{"formula": "ferroelectric NbLiO3", "sg": "R3c, #161", "xc": "WC", "remark": "doubtful: it includes the strain energy of another functional's geometry", "energy relative to the R-3c structure [meV/atom]": -32.34}